DFT results

With DFT-HSE06, we obtain for one added water molecule (whole or as two hydroxyls) in amorphous In-Zn oxide (In:Zn = 1:5) (remark: a learned potential made the glass; not checked against measurements, and a related check on crystals missed) a standard deviation over sites beside voids of the energy as two hydroxyls less that as the whole molecule of 0.13 eV.